{"formula": "Si", "case": "O interstitial adjacent to a substitutional S dopant (O_i–S_Si), charge +1, spin 1/2, about C1 symmetry, nucleus: Si with 4 Si at 2.35 to 2.36 Å, 3.65 Å from the atom with the most spin", "xc": "r²SCAN on HSE06 geometries", "net unpaired spin inside the atomic Voronoi polyhedron [electrons]": 0.026}
{"formula": "hexagonal La2O3", "sg": "P-3m1, no. 164", "case": "H interstitial adjacent to an O monovacancy (H_i–V_O), charge -2, spin 3/2, on the O site with 4 La at a mean 2.39 Å, about C3v symmetry, nucleus: La with 1 H at 2.33 Å and 6 O at 2.37 to 2.90 Å, 3.78 Å from the atom with the most spin, mean of 3 alike", "xc": "PBEsol on HSE06 geometries", "remark": "the ground state is unsure", "net unpaired spin inside the atomic Voronoi polyhedron [electrons]": 0.302}
{"formula": "zincblende SiGe", "case": "Si monovacancy adjacent to a Ge monovacancy (V_Si–V_Ge), an ordered alloy, charge -3, spin 1/2, about C1 symmetry, nucleus: Si with 4 Ge at 2.41 to 2.45 Å, 5.57 Å from the atom with the most spin", "xc": "DD-PBE0 on HSE06 geometries", "remark": "sensitive to the k-mesh", "net unpaired spin inside the atomic Voronoi polyhedron [electrons]": 0.025}
{"formula": "4H-SiC", "sg": "P63mc", "case": "vacancy of Si next to interstitial F, 4H polytype, charge -2, spin 1/2, on the quasi-cubic site of Si, about Cs symmetry, nucleus: F with 1 C at 1.42 Å, part of the defect, 2.37 Å from the atom with the most spin", "xc": "HSE06", "net unpaired spin inside the atomic Voronoi polyhedron [electrons]": 0.039, "site-projected net spin of s character (PAW sphere) [electrons]": 0.001, "spin-up minus spin-down p occupation in the atom's PAW sphere [electrons]": 0.028}
{"formula": "β-Si3N4", "case": "C replacing Si adjacent to Al replacing Si (C_Si–Al_Si), charge 0, spin 1/2, about C1 symmetry, nucleus: Si with 4 N at 1.71 to 1.75 Å, 3.32 Å from the atom with the most spin", "xc": "PBEsol on HSE06 geometries", "net unpaired spin inside the atomic Voronoi polyhedron [electrons]": 0.004}
{"formula": "quartz (SiO2)", "sg": "P3221, no. 154", "case": "N replacing O adjacent to As replacing Si (N_O–As_Si), charge +1, spin 1/2, about C1 symmetry, nucleus: Si with 3 O at 1.59 to 1.60 Å and 1 N at 1.76 Å, 1.76 Å from the atom with the most spin", "xc": "DD-PBE0 on HSE06 geometries", "net unpaired spin inside the atomic Voronoi polyhedron [electrons]": -0.001}
{"formula": "AlN", "case": "Si replacing Al (Si_Al), charge 0, spin 1/2, about Cs symmetry, nucleus: Si with 4 N at 1.80 to 1.89 Å, part of the defect and with the most spin", "xc": "DD-PBE0 on HSE06 geometries", "remark": "this charge is never the stable one", "net unpaired spin inside the atomic Voronoi polyhedron [electrons]": 0.232}
{"formula": "zinc-blende GaP", "sg": "F-43m", "case": "interstitial Ga, charge 0, spin 1/2, about Cs symmetry, nucleus: Ga with 3 P at 2.38 to 2.62 Å and 4 Ga at 2.67 to 2.76 Å, part of the defect, 2.67 Å from the atom with the most spin", "xc": "HSE06", "remark": "this charge is never the stable one; the state is in doubt", "net unpaired spin inside the atomic Voronoi polyhedron [electrons]": 0.048, "site-projected net spin of s character (PAW sphere) [electrons]": 0.002, "spin-up minus spin-down p occupation in the atom's PAW sphere [electrons]": 0.041, "d-orbital spin population in the atom's PAW sphere [electrons]": 0.002}
{"formula": "ferroelectric orthorhombic HfO2", "case": "H interstitial adjacent to a H interstitial (H_i–H_i), charge +1, spin 1/2, about C1 symmetry, nucleus: Hf with 7 O at 2.03 to 2.27 Å, 4.65 Å from the atom with the most spin", "xc": "PBEsol on HSE06 geometries", "remark": "this charge is never the stable one; the electron may be partly the host's own", "net unpaired spin inside the atomic Voronoi polyhedron [electrons]": 0.009}
{"formula": "sinoite (Si2N2O)", "case": "Sb replacing Si (Sb_Si), charge 0, spin 1/2, about C1 symmetry, nucleus: Si with 1 O at 1.60 Å and 3 N at 1.69 to 1.75 Å, 3.07 Å from the atom with the most spin", "xc": "HSE06", "net unpaired spin inside the atomic Voronoi polyhedron [electrons]": 0.009, "site-projected net spin of s character (PAW sphere) [electrons]": -0.001, "spin-up minus spin-down p occupation in the atom's PAW sphere [electrons]": 0.002, "d-orbital spin population in the atom's PAW sphere [electrons]": 0.004}
{"formula": "monoclinic ZrO2", "sg": "P21/c", "case": "Ti on Zr's site, charge +1, spin 1/2, about C1 symmetry, nucleus: Ti with 7 O at 1.86 to 2.29 Å, part of the defect, 2.07 Å from the atom with the most spin", "xc": "DD-PBE0 on HSE06 geometries", "remark": "a lower, rearranged state exists", "net unpaired spin inside the atomic Voronoi polyhedron [electrons]": -0.033}
{"formula": "rutile TiO2", "sg": "P42/mnm", "case": "W on Ti's site, charge +1, spin 1/2, about D2h symmetry, nucleus: W with 6 O at 1.91 to 1.98 Å, part of the defect and with the most spin", "xc": "DD-PBE0 on HSE06 geometries", "net unpaired spin inside the atomic Voronoi polyhedron [electrons]": 0.572}
{"formula": "HfZrO4", "sg": "Pc, no. 7", "case": "C replacing O (C_O), polar orthorhombic phase, Hf and Zr in alternate (001) planes, charge +3, spin 1/2, on the O site with 2 Hf and 2 Zr at a mean 2.19 Å, about C1 symmetry, nucleus: O with 2 Zr at 2.12 to 2.30 Å and 2 Hf at 2.12 to 2.33 Å, 2.76 Å from the atom with the most spin", "xc": "r²SCAN on HSE06 geometries", "net unpaired spin inside the atomic Voronoi polyhedron [electrons]": 0.033}
{"formula": "C", "sg": "Fd-3m, no. 227", "case": "H interstitial adjacent to a single vacancy (H_i–V_C), charge -2, spin 1/2, about Cs symmetry, nucleus: C with 3 C at 1.48 to 1.51 Å, with the most spin, mean of 2 alike", "xc": "r²SCAN on HSE06 geometries", "net unpaired spin inside the atomic Voronoi polyhedron [electrons]": 0.366}
{"formula": "zinc-blende InP", "sg": "F-43m", "case": "vacancy of P, charge 0, spin 1/2, about D2d symmetry, nucleus: P with 4 In at 2.56 Å, 6.54 Å from the atom with the most spin, mean of 8 alike", "xc": "DD-PBE0 on HSE06 geometries", "remark": "this charge is never the stable one; a mean over unlike nuclei or directions", "net unpaired spin inside the atomic Voronoi polyhedron [electrons]": 0.008}